Simulation summary

- CsNaS (P-6m2): DFT-PBEsol (remark: without LO-TO splitting) highest zone-center phonon frequency 247 cm⁻¹
- Sr2PtH4 (I4/mmm), +2% biaxial strain in the (001) plane, other dimensions held: vdW-DF3-opt1 energy relative to the unstrained cell 3.633 meV/atom, mean in-plane stress, positive in tension 2.157 GPa